First-principles data

- α-cristobalite SiO₂(101) at a single-silanol coverage of 4.9 groups/nm², etch step (*O)TiF3 + HF(g) + H2O(g) → *OH + H2O(g) + TiF4(g) (HF breaking the last Ti-O back bond, with H2O as the proton's relay; once the site has reacted with 2 HF; Ti in place of the reacting Si atom; the site also has a dative bond to *OH), 1.63 nm² slab model: r2SCAN+rVV10 (remark: this method missed its lab check on barriers; a higher saddle may lie on the way; the saddle covers only a later part of the step) activation barrier relative to the adsorbed reactants 0.66 eV